DFT results

- K6Na4Ba2O7 (P-3m1): r2SCAN meta-GGA E_form -1.5 eV/atom
- coldwellite (Pd3Ag2S): r2SCAN meta-GGA crystallographic density D_x 9.75 g/cm^3, energy relative to competing phases -20 meV/atom, cohesive energy 3.73 eV/atom, total DOS at the Fermi energy 0.39 per eV per atom [observed: density 9.9 g/cm³ (coldwellite, calculated from X-ray cell)]
- thulium copper silicide (Tm3Cu4Si4) (#71), (017)-oriented surface: r2SCAN meta-GGA (remark: on (017), with the saddle 0.28 eV below the gas) kinetic barrier to dissociative adsorption of NH3 gas with the r2SCAN meta-GGA 0.00 eV
- actinium platinum germanide (Ac2PtGe) (#38): r2SCAN meta-GGA E_form -1.0 eV/atom